First-principles data

At the r2SCAN level, orthorhombic Mn₂CoSn₃ in Cmmm shows a net magnetization of 0.81 T and a DOS spin polarization at EF of -11 %.

At the r2SCAN shifted to the HSE06 gap level, monoclinic SrTe₂O₅ in P2₁/c shows a zero-frequency electronic refractive index of 1.86, an optical permittivity ε_opt of 3.46, a n at 589 nm of 1.90, a long-wavelength birefringence of 0.112, an optical anisotropy Δn (589 nm) of 0.125 and an Abbe's number of 28.

According to r2SCAN, triclinic BaIrO₅ in P1̄ has an elastic constant C44 of 38.1 GPa, an elastic constant C55 of 28.0 GPa, an elastic constant C66 of 33.5 GPa, an elastic constant C14 of -1.1 GPa, an elastic constant C15 of 1.8 GPa and an elastic constant C16 of 0.0 GPa.

According to r2SCAN+rVV10, monoclinic CsMnTe₂ in C2/m has a mean atomic volume of 34.4 Å3/atom.

At the r2SCAN level, orthorhombic Hf₅Ru₆In in Immm shows an elastic constant C44 of 93.7 GPa, an elastic constant C55 of 129 GPa and an elastic constant C66 of 93.4 GPa.

At the r2SCAN level, monoclinic ScNiZn₄ in C2/m shows a mean Bader basin volume V_Bader of Sc of 11.7 Å³, a mean Bader basin volume V_Bader of Ni of 15.8 Å³ and a mean Bader basin volume V_Bader of Zn of 15.7 Å³.

According to r2SCAN+rVV10, monoclinic K₃NdSm₂Te₆ in C2/m has a hole effective mass along the b axis of 0.39 m_e, a hole mass along the a-axis of 0.39 m_e and an out-of-plane hole effective mass (⊥ ab) of 2.0 m_e.

At the r2SCAN level, fluorite-type PtSn₂ shows an unscreened intraband plasma energy of 5.90 eV, a lowest plasmon energy of 14.02 eV, a solar absorptance αs (opaque) of 38 %, a luminous transmittance T_lum for a 10 nm thin film of 16 % and an average imaginary part of the interband relative permittivity (800–2500 nm) of 24.